Relaxed structures from a DFT study of gaseous PMe2(tBu); name: (tert-butyl)dimethylphosphine

They can include metastable forms and fragments. An ion may have rearranged or come apart. Learned potentials proposed many of the starting structures.

The neutral form of PMe2(tBu) (6 C, 15 H and 1 P atoms, singlet), relaxed in ωB97X-D3(BJ):
22
pbc="F F F"
P 0.51 0.943 -0.794
C -1.01 0.924 -1.831
H -1.937 0.813 -1.248
H -0.954 0.119 -2.578
H -1.058 1.877 -2.38
C 0.015 2.249 0.403
H 0.015 3.214 -0.126
H 0.751 2.321 1.217
H -0.985 2.089 0.835
C 1.524 -0.632 1.204
C 0.351 -0.627 0.212
C 0.52 -1.799 -0.767
C -0.97 -0.775 0.973
H 1.545 -1.583 1.765
H 2.487 -0.521 0.682
H 1.439 0.183 1.94
H 1.446 -1.697 -1.355
H 0.571 -2.753 -0.214
H -0.325 -1.869 -1.47
H -1.109 0.028 1.714
H -1.839 -0.772 0.296
H -0.985 -1.733 1.521

The cation of PMe2(tBu) (6 C, 15 H and 1 P atoms, charge +1, doublet), relaxed in ωB97X-D3(BJ):
22
pbc="F F F"
P 0.214 0.905 -0.628
C -1.012 0.941 -1.934
H -2.015 0.792 -1.499
H -0.813 0.15 -2.671
H -0.981 1.92 -2.433
C 0.036 2.335 0.437
H 0.099 3.249 -0.171
H 0.828 2.349 1.198
H -0.949 2.302 0.931
C 1.537 -0.623 1.202
C 0.326 -0.684 0.258
C 0.496 -1.802 -0.783
C -0.986 -0.858 1.05
H 1.616 -1.583 1.734
H 2.478 -0.465 0.653
H 1.433 0.164 1.964
H 1.397 -1.657 -1.398
H 0.605 -2.76 -0.252
H -0.378 -1.892 -1.444
H -1.122 -0.075 1.811
H -1.871 -0.884 0.397
H -0.938 -1.825 1.577

The neutral form of PMe(tBu) (5 C, 12 H and 1 P atoms, doublet), relaxed in ωB97X-D3(BJ):
18
pbc="F F F"
P 0.377 -1.236 -1.124
C 0.654 -2.341 0.319
H -0.291 -2.561 0.842
H 1.356 -1.905 1.048
H 1.073 -3.293 -0.038
C 1.106 0.965 0.45
C -0.1 0.371 -0.296
C -0.518 1.324 -1.428
C -1.275 0.177 0.672
H 0.841 1.95 0.874
H 1.43 0.323 1.283
H 1.964 1.109 -0.225
H -0.789 2.312 -1.02
H -1.388 0.931 -1.978
H 0.301 1.466 -2.152
H -2.134 -0.301 0.172
H -1.613 1.154 1.06
H -0.994 -0.444 1.537

The cation of PMe(tBu) (5 C, 12 H and 1 P atoms, charge +1, singlet), relaxed in ωB97X-D3(BJ):
18
pbc="F F F"
P 0.685 -0.741 -1.107
C 0.73 -2.23 -0.088
H -0.162 -2.804 -0.405
H 0.669 -2.071 0.995
H 1.616 -2.829 -0.345
C 1.174 0.704 0.374
C -0.26 0.477 -0.172
C -0.742 1.624 -1.062
C -1.284 0.054 0.874
H 1.554 1.717 0.182
H 1.316 0.348 1.402
H 1.996 0.11 -0.223
H -0.927 2.519 -0.447
H -1.685 1.35 -1.559
H -0.008 1.884 -1.84
H -2.207 -0.288 0.383
H -1.543 0.921 1.5
H -0.925 -0.744 1.537

The anion of PMe(tBu) (5 C, 12 H and 1 P atoms, charge -1, singlet), relaxed in ωB97X-D3(BJ):
18
pbc="F F F"
P -1.167 0.799 -1.057
C -0.638 -0.476 -2.334
H -0.845 -1.524 -2.045
H 0.428 -0.413 -2.627
H -1.229 -0.275 -3.245
C -0.37 1.246 1.544
C -0.058 0.274 0.399
C -0.357 -1.154 0.878
C 1.438 0.379 0.065
H -1.438 1.194 1.814
H 0.231 1.016 2.447
H -0.155 2.284 1.238
H -0.168 -1.891 0.08
H 0.273 -1.436 1.749
H -1.417 -1.245 1.167
H 1.71 -0.293 -0.765
H 2.073 0.107 0.936
H 1.688 1.407 -0.245
